LDA gives a (100) slab of BaTa₂O₆ (Pbam) (12.2 Å film) an IP of 6.16 eV.

HSE06@PBE predicts that ZrS₂ (P2₁/c) has a calculated direct band gap of 1.922 eV.

Stillinger-Weber (force field) predicts that the (110) surface of HgTe (F-43m) (9.4 Å film) has a surface energy σ of 0.42 J m⁻².

MACE-MPA-0 (machine-learned potential) gives Pb2Bi2Fe2ZrTiO12 (C2) (remark: not the ground state) a volume per atom of 14.8 A^3/atom.

LDA gives a sheet of InGaSe2 (P63mc) (3 layers) a calculated direct band gap of 0.863 eV.

rev-vdW-DF2 predicts that HfNbS₄ (P2/m) (remark: without LO-TO splitting) has a top zone-centre optical mode of 350 cm^-1.

WC predicts that CuPt (P4/mmm) (remark: doubtful) has a DOS within ~0.4 eV of E_F of 0.831 states/eV per atom.

GGA-PBE predicts that InGaAlP₃ (Imm2) has a volume per atom of 22.6 A^3/atom.